First-principles data

Formula	Symmetry	Theory	Specific surface energy [J m⁻²]
Au5Cu4 (100)	I4/mmm	DFT-r2SCAN	1.20